Simulation summary

Task: estimate the GGA-PBEsol result for a neutral zirconium vacancy in ordered Hf$_{0.9}$Zr$_{0.1}$ (P$\bar{6}$m2) (zirconium-rich, 40 atoms/cell).
Answer: formation energy E$_{f}$ 2.1 eV

Task: estimate the AM05 result for a neutral niobium vacancy in Nb$_{2}$CAs MAX phase (P6$_{3}$/mmc) (32-atom supercell, elemental reference states) (remark: doubtful: it includes the strain energy of another functional's geometry).
Answer: formation energy E$_{f}$ 3.7 eV

Task: estimate the MACE-MPA-0 (machine-learned potential) result for neutral antisite indium on the aluminum sublattice (site 1 of 2) in InAlAsBi (Pm) (32-atom supercell, elemental reference states).
Answer: formation energy E$_{f}$ 0.1 eV

Task: estimate the optB88-vdW result for a neutral native zinc interstitial in 6H-zinc sulfide (sulfur-rich, 36 atoms/cell) (remark: doubtful: it includes the strain energy of another functional's geometry).
Answer: formation energy E$_{f}$ 5.5 eV

Task: estimate the r²SCAN+D3(BJ) result for a neutral Mo vacancy (site 1 of 2) in W2Mo2SSe7 (Cm) (24-atom cell, from the pure elements) (remark: doubtful: it includes the strain energy of another functional's geometry).
Answer: formation energy E$_{f}$ 5.3 eV

Q: What does GGA-PBE give for a neutral Te vacancy (site 3 of 3) in WMoSTe3 (P3m1) (24-atom cell, from the pure elements) (remark: doubtful: it includes the strain energy of another functional's geometry)?
A: The formation energy E$_{f}$ is 2.5 eV.

Task: estimate the PBE+D3(BJ) result for a neutral S-on-Se antisite (site 4 of 5) in W4MoS5Se5 (Cm) (30-atom cell, from the pure elements).
Answer: formation energy E$_{f}$ -0.6 eV

Task: estimate the PET-OMat-S+D3(BJ) (machine-learned potential) result for a neutral native magnesium interstitial in β-NaFeO2-type magnesium silicon nitride (32-atom supercell, elemental reference states).
Answer: formation energy E$_{f}$ 7.2 eV